Calculated properties

compound; method; remark; result
HfS2(0001) [P-3m1]/Si3Ge(112) [P-4m2] [diamond structure (110)] interface; r2SCAN+rVV10; -; "ideal work of separation 0.38 J m⁻²; minimum interfacial distance 2.20 Å; interface dipole 0.81 eV"
Ge/In0.4375Ga0.5625As0.125P0.875 interface, coherently strained to (110)-oriented Ge; HSE06 with spin–orbit coupling; this method failed a lab check: barrier for electrons; band offset CBM(In0.4375Ga0.5625As0.125P0.875) − CBM(Ge) 0.178 eV
HoTl(110) [Pm-3m] deposited on TiNiSn(110) [F-43m]; r2SCAN+rVV10 with HSE06 band edges; "this method failed a lab check: a barrier's change between two metals on one substrate; 4f levels left out"; "Schottky barrier to the conduction band 0.08 eV; Schottky barrier to the valence band 0.52 eV"
NiAl(110)/N-terminated Ta2N(11−21); r2SCAN+rVV10; -; "ideal work of separation 2.53 J m⁻²; work of adhesion W_ad (at most 2γ_metal) 2.53 J m⁻²; θ_c 75 °; interlayer distance at the interface 1.37 Å"
GaN(110) [F-43m]/ZnSnO3(11-20) [R3c] interface; r2SCAN+rVV10; -; "ideal work of separation 2.41 J m⁻²; minimum interfacial distance 1.85 Å; interface dipole -1.22 eV"
Hg0.125Zn0.375Mg0.5S0.4375Se0.5625/Si1−xGex (x = 0.875) interface, coherently strained to (110)-oriented Ge; HSE06 with spin–orbit coupling; -; "band offset VBM(Hg0.125Zn0.375Mg0.5S0.4375Se0.5625) − VBM(Si0.125Ge0.875) -1.782 eV; computed bandgap of Hg0.125Zn0.375Mg0.5S0.4375Se0.5625 2.646 eV; computed bandgap of Si0.125Ge0.875 0.767 eV"
film of Y3Si5 on Si(111), with interfacial O; DFT (r2SCAN); -; γ_int -1.49 J m⁻²
I4/mcm CuAl2(110) on I4/mmm La2BiO2(101); r2SCAN+rVV10; -; "ideal work of separation 1.31 J m⁻²; minimum interfacial distance 1.81 Å; contact potential difference Φ(CuAl2) − Φ(La2BiO2) 1.05 eV"
P6/mmm MgB2(10-10) on Pm-3n Mo3Ga(111); r2SCAN+rVV10; -; "ideal work of separation 5.97 J m⁻²; minimum interfacial distance 2.11 Å; contact potential difference Φ(MgB2) − Φ(Mo3Ga) 0.57 eV"
interface between largely disordered Ba3Zr and a-ZrO2, interfacial oxygen 2 nm⁻²; r2SCAN with HSE06 band edges; "a learned potential made the glass; doubtful"; Schottky barrier to the valence band 4.387 eV
LaLuO3(111) [Pnma]/Cu(110) [Fm-3m] interface; r2SCAN+rVV10; this method missed its lab check; "film material's bulk k-value (static, out-of-plane) 28.1; bulk-crystal electronic permittivity of the film material in the film's out-of-plane direction 4.44"
RhSi(110) [P213]/MoO3(100) [Pnma] interface; r2SCAN+rVV10; this method failed a lab check: work of separation; ideal work of separation 1.18 J m⁻²
Cmcm ZrSi2(001) on P-6m2 ZrTe(10-11); r2SCAN+rVV10; -; "minimum interfacial distance 2.62 Å; contact potential difference Φ(ZrSi2) − Φ(ZrTe) 1.20 eV"
AlP(100) [F-43m]/ZnGeP2(100) [I-42d] heterojunction, coincidence cell 3; r2SCAN+rVV10 with HSE06 band edges; not checked against measurements; "band offset VBM(AlP) − VBM(ZnGeP2) -0.72 eV; band offset CBM(AlP) − CBM(ZnGeP2) -0.32 eV"
Al(111) [Fm-3m]/HoRh(110) [Pm-3m] interface; r2SCAN+rVV10; -; "ideal work of separation 2.66 J m⁻²; minimum interfacial distance 2.40 Å; contact potential difference Φ(Al) − Φ(HoRh) 0.31 eV"
PdCu3 on H-terminated diamond(110); DFT (r2SCAN); -; γ_int 0.61 J m⁻²